Calculated properties

Compound  Space group  Case  Method  Remark  Result
AlCaGeO4F  C2/c  -  PBE0  -  elastic Debye temperature 602.3 K
D019 Ir3Mo  -  Zn_Ir defect, 1 in every 18 substituted  DFT-r2SCAN  -  density of states within about 0.4 eV of the Fermi level 0.626 states/eV per atom
Sr4In2Au6Sn7Ge  I-42m  -  optPBE-vdW  -  volume 26.5 Å³/atom
AlGaTa4C2(11-20) slab  P-6m2  6.2 Å slab  DFT-PBEsol  -  surface energy 2.99 J/m2
SrSnO3 (strontium stannate)  Imma  Ti_Sn defect, 1 in every 8 substituted  DFT-HSE06  -  lattice constant a 5.686 Å; lattice constant b 8.005 Å; lattice constant c 5.720 Å; mean distance from the doped site to its 6 nearest neighbours 1.974 Å; change in volume per atom -1.338 %
TaWVC3(11-20) slab  P3m1  6.1 Å slab  DFT-HSE06  -  density of states within about 0.2 eV of the Fermi level 0.285 states/eV per atom
VNbZrHfN4  P1  -  DFT-r2SCAN  -  formation energy -1.54 eV/atom
Al5Cu4Co(010) slab  C2/m  6.0 Å slab  DFT-HSE06  -  work function 4.64 eV
Mg5SrP4  P-3m1  -  DFT (LDA)  doubtful: it includes the strain energy of another functional's geometry  formation energy -0.84 eV/atom
TaZn2  P63/mmc  Hg substituting for Zn (6-fold site), 1 in 24  DFT-r2SCAN  -  density of states within about 0.4 eV of the Fermi level 0.547 states/eV per atom
Hf6FeAs2  P-62m  -  DFT-PBEsol  -  highest zone-centre vibration of the computed cell 221.7 cm⁻¹; Poisson's ratio (Hill average) 0.264; longitudinal speed of sound in a polycrystal 4.454 km/s; transverse speed of sound in a polycrystal 2.523 km/s; elastic Debye temperature 317.6 K
BiZn3I3  Pm  -  SevenNet-0 (machine-learned potential)  -  volume 37.2 Å³/atom
Ba2Pt6GaGe  R-3m  K substituting for Ba, 1 in 6  DFT-r2SCAN  -  lattice constant a 6.729 Å; lattice constant c 16.66 Å; mean distance from the doped site to its 13 nearest neighbours 3.520 Å; change in volume per atom -0.375 %
Cu2GeSSe2  Cmc2_1  -  DFT-PBEsol  -  shear modulus (Hill average) 30.56 GPa; Young's modulus (Hill average) 80.60 GPa; Poisson's ratio (Hill average) 0.319; longitudinal speed of sound in a polycrystal 4.614 km/s; transverse speed of sound in a polycrystal 2.381 km/s; elastic Debye temperature 292.3 K
Sn4Ag(101) slab  P4/nbm  8.8 Å slab  DFT (LDA)  doubtful: it includes the strain energy of another functional's geometry  surface energy 0.57 J/m2
GaHg2CsSe4(010) slab  I222  12.4 Å slab  DFT-PBEsol  -  ionization potential 5.60 eV